DFT (r2SCAN) predicts that Sr3Ag2O5 [Immm] has a compression modulus of 100 GPa.
r²SCAN+rVV10 gives ZrInSb [P4/nmm] a compression modulus of 60 GPa.
DFT (r2SCAN) gives Sc5Co4Pd [P4/mmm] a compression modulus of 103 GPa.
DFT (r2SCAN) gives NbRhAu [I4mm] a compression modulus of 209 GPa.
DFT (r2SCAN) predicts that Mg3Au3Ga2 [C2/m] has a compression modulus of 82 GPa.
DFT (r2SCAN) gives Hf3Zr3ZnSb2 [P-62m] a compression modulus of 122 GPa.
r²SCAN+rVV10 gives SrLaBi [I4/mmm] a compression modulus of 36 GPa.
DFT (r2SCAN) gives VFe2B4 [Immm] a compression modulus of 243 GPa.
DFT (r2SCAN) predicts that stannite-type Cu2HgSnS4 has a compression modulus of 71 GPa.
DFT (r2SCAN) predicts that Mg2PdAg [P4/mmm] has a compression modulus of 83 GPa.
DFT (r2SCAN) predicts that SrSnO3 [R-3] has a compression modulus of 124 GPa.
DFT (r2SCAN) predicts that LaIrZn2 [Cmcm] has a compression modulus of 78 GPa.